Calculated properties

phonons at Γ and the response to a field (r2SCAN) run on ZnGa2S4 (P-42m) finished: static permittivity, as AMSET was given it = 8.9, polar phonon's effective energy = 37 meV
phonons at Γ and the response to a field (r2SCAN+rVV10) run on CdZn2Te3 (Imm2), temperature: 900, bands: hse06, carriers: holes, doping: 19 finished: static permittivity, as AMSET was given it = 10.5, polar phonon's effective energy = 23 meV
phonons at Γ and the response to a field (r2SCAN) run on Cu2CdSiSeS3 (Pmn21), temperature: 600, bands: hse06, carriers: electrons, doping: 19 finished: static permittivity, as AMSET was given it = 9.6, polar phonon's effective energy = 28 meV
phonons at Γ and the response to a field (r2SCAN+rVV10) run on MgAl2Te4 (I-4) finished: static permittivity, as AMSET was given it = 8.5, polar phonon's effective energy = 34 meV
phonons at Γ and the response to a field (r2SCAN+rVV10) run on Cu2MgSiTe4 (I-42m) finished: static permittivity, as AMSET was given it = 10.7, polar phonon's effective energy = 32 meV
phonons at Γ and the response to a field (r2SCAN) run on chalcopyrite copper gallium telluride (I-42d) finished: static permittivity, as AMSET was given it = 13.5, polar phonon's effective energy = 25 meV
phonons at Γ and the response to a field (r2SCAN) run on CuGa3As2Te2 (P-4m2) finished: static permittivity, as AMSET was given it = 14.5, polar phonon's effective energy = 29 meV
phonons at Γ and the response to a field (r2SCAN+rVV10) run on Hg2ZnTe2S (Cmc2_1) finished: static permittivity, as AMSET was given it = 16.8, polar phonon's effective energy = 17 meV
phonons at Γ and the response to a field (r2SCAN+rVV10) run on MgSnAsP (Cc), temperature: 600, bands: hse06, carriers: electrons, doping: 19 finished: static permittivity, as AMSET was given it = 11.3, polar phonon's effective energy = 37 meV
phonons at Γ and the response to a field (r2SCAN) run on Hf2N2S (Immm) finished: static permittivity, as AMSET was given it = 25.9, polar phonon's effective energy = 67 meV
phonons at Γ and the response to a field (r2SCAN) run on chalcopyrite BeSnAs2 (I-42d), temperature: 900, bands: hse06, carriers: holes, doping: 19 finished: static permittivity, as AMSET was given it = 13.3, polar phonon's effective energy = 29 meV
phonons at Γ and the response to a field (r2SCAN+rVV10) run on rock-salt calcium oxide, temperature: 300, carriers: electrons, doping: 19 finished: static permittivity, as AMSET was given it = 13.5, polar phonon's effective energy = 71 meV
phonons at Γ and the response to a field (r2SCAN+rVV10) run on ordered GeSe0.75S0.25 (P-1) finished: static permittivity, as AMSET was given it = 19.0, polar phonon's effective energy = 27 meV
phonons at Γ and the response to a field (r2SCAN+rVV10) run on Ag2ZnSiS4 (I-4) finished: static permittivity, as AMSET was given it = 8.4, polar phonon's effective energy = 35 meV
phonons at Γ and the response to a field (r2SCAN+rVV10) run on CuCd2AlSe2S2 (Cm) finished: static permittivity, as AMSET was given it = 9.0, polar phonon's effective energy = 25 meV
phonons at Γ and the response to a field (r2SCAN+rVV10) run on chalcopyrite CdGeP2 (I-42d) finished: static permittivity, as AMSET was given it = 13.0, polar phonon's effective energy = 38 meV
phonons at Γ and the response to a field (r2SCAN) run on zinc silicate-III (Pnma) finished: static permittivity, as AMSET was given it = 6.5, polar phonon's effective energy = 61 meV
phonons at Γ and the response to a field (r2SCAN) run on strontium metavanadate (SrV2O6) (Pbcn) finished: static permittivity, as AMSET was given it = 21.1, polar phonon's effective energy = 61 meV
phonons at Γ and the response to a field (r2SCAN+rVV10) run on orthorhombic indium monosulfide (Pnnm), temperature: 300, carriers: holes, doping: 19 finished: static permittivity, as AMSET was given it = 15.4, polar phonon's effective energy = 33 meV
phonons at Γ and the response to a field (r2SCAN) run on ordered Hg0.25Zn0.75Se (Pmn2_1) finished: static permittivity, as AMSET was given it = 11.6, polar phonon's effective energy = 21 meV
phonons at Γ and the response to a field (r2SCAN+rVV10) run on ordered Mg0.2Zn0.8Te (I-4), temperature: 600, bands: hse06, carriers: electrons, doping: 19 finished: static permittivity, as AMSET was given it = 9.6, polar phonon's effective energy = 27 meV
phonons at Γ and the response to a field (r2SCAN+rVV10) run on Rb4P2Se9 (C2/c) finished: static permittivity, as AMSET was given it = 7.5, polar phonon's effective energy = 11 meV
phonons at Γ and the response to a field (r2SCAN) run on pseudowollastonite-type strontium germanate finished: static permittivity, as AMSET was given it = 8.0, polar phonon's effective energy = 47 meV
phonons at Γ and the response to a field (r2SCAN) run on ordered CuAlTe0.5Se1.5 (C2) finished: static permittivity, as AMSET was given it = 9.3, polar phonon's effective energy = 38 meV